Compound	Symmetry	Method	L* value	Redness (a*)	b* (CIELAB color)	CIE 1976 a,b chroma
Ca₄Rh₇Sn₆ intermetallic	Im3̄m, cubic	DFT-r2SCAN	80	-2	3	3
MgNi₂Bi₄ intermetallic	Cmcm, orthorhombic	r2SCAN+rVV10	78	-2	1	2
copper germanide (Cu₇Ge₃)	C2/m, monoclinic	DFT-r2SCAN	86	0.00	6	6
Ni2Ta9Se6	P-62m	DFT-r2SCAN	72	-2	2	3
PaTc₂Al intermetallic	P4/mmm, tetragonal	DFT-r2SCAN	77	-1	-2	2
La₂NiRu intermetallic	Amm2, orthorhombic	DFT-r2SCAN	82	-1	3	3
tantalum platinum silicide (Ta₄PtSi)	P4/mcc, tetragonal	DFT-r2SCAN	79	1	0.00	1
Y₄PdZn₂Al intermetallic	R3̄m, rhombohedral	DFT-r2SCAN	74	1	0.00	1